Calculated properties

| crystal | symmetry | theory | result | experimental value |
|---|---|---|---|---|
| ThMn2AlGe | I4mm, no. 107 | PBE | ρ 7.96 g/cm^3; energy above the lowest-energy combination of other phases 144 meV atom⁻¹; cohesive energy 4.55 eV atom⁻¹; DOS at the Fermi level 0.73 per eV per atom | - |
| YFe2B2 | I4/mmm | PBE | ρ 6.01 g/cm^3; energy above the lowest-energy combination of other phases -5 meV atom⁻¹; cohesive energy 5.76 eV atom⁻¹; DOS at the Fermi level 0.54 per eV per atom | - |
| K4HfS4 | P-421c | r²SCAN+rVV10 | ρ 2.83 g/cm^3; cohesive energy 4.12 eV atom⁻¹ | - |
| CaV2O5 | Pmmn, no. 59 | r²SCAN | ρ 3.70 g/cm^3; energy above the lowest-energy combination of other phases -13 meV atom⁻¹; cohesive energy 6.12 eV atom⁻¹ | - |
| BaVS3 | C2/c, no. 15 | r²SCAN | ρ 4.07 g/cm^3; cohesive energy 4.66 eV atom⁻¹ | BaVS3 (hexagonal, P63/mmc): density = 4.28 g/cm³ (X-ray diffraction) |
| NdMg3 | R-3m, no. 166 | PBE | ρ 3.39 g/cm^3; energy above the lowest-energy combination of other phases 44 meV atom⁻¹; DOS at the Fermi level 1.07 per eV per atom | - |
| LiTa2S4 | P-3m1, no. 164 | r²SCAN | ρ 6.67 g/cm^3; energy above the lowest-energy combination of other phases 22 meV atom⁻¹; cohesive energy 5.54 eV atom⁻¹; DOS at the Fermi level 0.33 per eV per atom | - |
| SrEuS2 | R-3m, no. 166 | r²SCAN+rVV10 | ρ 4.82 g/cm^3; energy above the lowest-energy combination of other phases 15 meV atom⁻¹; cohesive energy 5.10 eV atom⁻¹; DOS at the Fermi level 0.27 per eV per atom | - |
| Y3Co8 | Im-3m | r²SCAN | ρ 7.26 g/cm^3; energy above the lowest-energy combination of other phases -41 meV atom⁻¹; cohesive energy 4.70 eV atom⁻¹; DOS at the Fermi level 0.51 per eV per atom | - |
| 4H hexagonal perovskite BaCrO3 | - | r²SCAN+U | ρ 6.14 g/cm^3; energy above the lowest-energy combination of other phases 60 meV atom⁻¹; DOS at the Fermi level 0.60 per eV per atom | - |
| KAs4O6(N3) | P6/mmm, no. 191 | r²SCAN+rVV10 | ρ 3.62 g/cm^3; energy above the lowest-energy combination of other phases 93 meV atom⁻¹; cohesive energy 4.21 eV atom⁻¹ | - |
| FeTiSiO5 | Cc, no. 9 | PBEsol | ρ 3.88 g/cm^3 | - |
| VMo4SiB2 | I4/mcm, no. 140 | r²SCAN | ρ 8.24 g/cm^3; energy above the lowest-energy combination of other phases -37 meV atom⁻¹; cohesive energy 6.10 eV atom⁻¹; DOS at the Fermi level 0.54 per eV per atom | - |
| TiTaGaC | R3m, no. 160 | r²SCAN | ρ 9.29 g/cm^3; cohesive energy 6.47 eV atom⁻¹; DOS at the Fermi level 0.30 per eV per atom | - |
| BaCoS2 | Cmcm, no. 63 | r²SCAN | ρ 4.55 g/cm^3; energy above the lowest-energy combination of other phases 9 meV atom⁻¹; cohesive energy 4.63 eV atom⁻¹ | - |
| TiBeAs | P4/nmm, no. 129 | r²SCAN | ρ 5.38 g/cm^3; cohesive energy 4.21 eV atom⁻¹; DOS at the Fermi level 0.54 per eV per atom | - |